r2SCAN+rVV10 run on Lu3O3ICl2 (C2/m) finished: formation enthalpy = -3.2 eV atom⁻¹
DFT-r2SCAN run on Hf6IrPbBi (P-6) finished: rigidity modulus = 57 GPa, modulus of elasticity in tension = 149 GPa
DFT-PBE run on Sc3Ni3As2S (P-62m) finished: magnetic moment per atom = 0.0 Bohr magnetons per atom
r2SCAN+rVV10 run on K2LiAs3Te3O18 (P321) finished: volume = 13 Å³/atom